CuIn5 (No. 123), -4.5% isotropic strain within the (100) plane; PET-MAD-S 1.6 (machine-learned potential); energy relative to the unstrained cell 10.40 meV/atom; mean in-plane stress, positive in tension -1.642 GPa
SiP2O7 (No. 176), +2% isotropic strain within the (0001) plane; revTPSS; energy relative to the unstrained cell 3.195 meV/atom; mean in-plane stress, positive in tension 2.716 GPa
WMoS3Te, sheet, in-plane εxx = εyy = +0.8%; PET-OMAD-S+D3(BJ) (machine-learned potential); energy relative to the unstrained cell 1.798 meV/atom; mean in-plane stress, positive in tension 1.216 N/m
In7Te (No. 225), uniaxially strained by -1.6% along [111]; DFT-HSE06; energy relative to the unstrained cell 0.452 meV/atom; uniaxial stress, positive in tension -0.529 GPa
WCo2Zn (No. 123), -1.6% isotropic strain within the (001) plane; SevenNet-l3i5 (machine-learned potential) (remark: doubtful: it relaxed to a cell whose proportions differ from the given one's by over 8%); energy relative to the unstrained cell 8.338 meV/atom; mean in-plane stress, positive in tension -6.970 GPa
KPdF6 (R-3m), -2.4% uniaxial strain along [1-100]; MACE-MPA-0 (machine-learned potential); energy relative to the unstrained cell 0.194 meV/atom; uniaxial stress, positive in tension -0.158 GPa
Ag2SnSSe2 (No. 36), strained +1.12% in shear between [010] and [100]; DFT-PBEsol; energy relative to the unstrained cell 0.125 meV/atom; shear stress 0.138 GPa
Ir8Ni (I4/mmm), -1.5% uniaxial strain along [100]; GFN1-xTB (tight binding); energy relative to the unstrained cell 2.543 meV/atom; uniaxial stress, positive in tension -3.638 GPa
YbAsO4 (No. 141), uniaxially strained by +1.5% along [001]; DFT-r2SCAN (remark: 4f levels left out); energy relative to the unstrained cell 2.286 meV/atom; uniaxial stress, positive in tension 4.109 GPa
La5Nb2O12 (C2/m), +2.25% uniaxial strain along [100], other dimensions held; MACE-MPA-0 (machine-learned potential); energy relative to the unstrained cell 5.180 meV/atom; uniaxial stress, positive in tension 4.605 GPa
pseudowollastonite-type SrSiO3, -1.5% isotropic strain within the (010) plane; MACE-MPA-0 (machine-learned potential); energy relative to the unstrained cell 3.121 meV/atom; mean in-plane stress, positive in tension -2.180 GPa
La2GeCl2 (R-3m), +2.4% biaxial strain in the (0001) plane; rev-vdW-DF2; energy relative to the unstrained cell 8.662 meV/atom; mean in-plane stress, positive in tension 1.945 GPa
CoPtSi (No. 129), uniaxially strained by -2.25% along [001]; PET-OMat-S (machine-learned potential); energy relative to the unstrained cell 5.096 meV/atom; uniaxial stress, positive in tension -5.818 GPa
dhcp Al, +2.25% isotropic strain within the (0001) plane; EAM (force field); energy relative to the unstrained cell 6.177 meV/atom; mean in-plane stress, positive in tension 2.661 GPa
Ti3MoSi4 (No. 6), -1.5% isotropic strain within the (001) plane; SevenNet-l3i5 (machine-learned potential); energy relative to the unstrained cell 4.565 meV/atom; mean in-plane stress, positive in tension -3.334 GPa
CaNaAuGeS4 (No. 5), -4.5% isotropic strain within the (010) plane; DFT-PBEsol (remark: doubtful: two programs disagree under PBEsol); energy relative to the unstrained cell 25.27 meV/atom
V2CrSi6 (No. 21), +3% isotropic strain within the (100) plane; DFT-r2SCAN (remark: doubtful); energy relative to the unstrained cell 31.14 meV/atom
Pt3Al (Pm-3m), -0.8% biaxial strain in the (110) plane; MEAM (force field); energy relative to the unstrained cell 2.058 meV/atom; mean in-plane stress, positive in tension -2.847 GPa
UNi2Ge2 (No. 139), (100) biaxial strain, ε∥ = +3%, ε⊥ = 0; PET-OMat-S (machine-learned potential); energy relative to the unstrained cell 23.31 meV/atom; mean in-plane stress, positive in tension 7.245 GPa
Ta6WMo (I4/mmm), -0.5% biaxial strain in the (110) plane; EAM (force field); energy relative to the unstrained cell 0.683 meV/atom; mean in-plane stress, positive in tension -1.283 GPa
ordered Mg0.5Zn0.5O (No. 8), +1.6% isotropic strain within the (001) plane; DFT-PBEsol; energy relative to the unstrained cell 3.072 meV/atom; mean in-plane stress, positive in tension 2.741 GPa
Ti6NiAl (Pm-3), +1% biaxial strain in the (001) plane; PET-OMAD-S (machine-learned potential); energy relative to the unstrained cell 2.055 meV/atom; mean in-plane stress, positive in tension 2.137 GPa
brownmillerite-type Sr2In2O5, uniaxially strained by -0.5% along [010]; SevenNet-0 (machine-learned potential); energy relative to the unstrained cell 0.151 meV/atom; uniaxial stress, positive in tension -0.598 GPa
ZnNbF6 (No. 225), -1.5% isotropic strain within the (001) plane; optB86b-vdW; energy relative to the unstrained cell 5.866 meV/atom; mean in-plane stress, positive in tension -3.536 GPa
MgHg3S2Se2 (R3m), -1% biaxial strain in the (0001) plane; DFT (LDA); energy relative to the unstrained cell 1.616 meV/atom; mean in-plane stress, positive in tension -0.970 GPa
BaMg6Ag4 (P-6m2), +4.5% shear strain between [11-20] and [0001]; MACE-MPA-0 (machine-learned potential); energy relative to the unstrained cell 3.483 meV/atom; shear stress 1.060 GPa
CoNi4 (No. 166), uniaxially strained by -1.2% along [0001]; EAM (force field); energy relative to the unstrained cell 1.563 meV/atom; uniaxial stress, positive in tension -3.697 GPa
RuRhCo6 (No. 25), -2% isotropic strain within the (001) plane; DFT-PBEsol (remark: doubtful); energy relative to the unstrained cell 14.11 meV/atom
K2In2S3Te (C2), +1% biaxial strain in the (010) plane; PET-OMat-S (machine-learned potential); energy relative to the unstrained cell 0.811 meV/atom; mean in-plane stress, positive in tension 0.363 GPa
ZrTe5 (No. 63), -3% isotropic strain within the (001) plane; rev-vdW-DF2; energy relative to the unstrained cell 10.76 meV/atom; mean in-plane stress, positive in tension -1.857 GPa
Zr2SnTiTe8 (No. 12), +3% isotropic strain within the (001) plane; rev-vdW-DF2 (remark: doubtful); energy relative to the unstrained cell 9.956 meV/atom
Rh8Au (I4/mmm), -3% biaxial strain in the (001) plane; DFT-r2SCAN (remark: doubtful); energy relative to the unstrained cell 35.27 meV/atom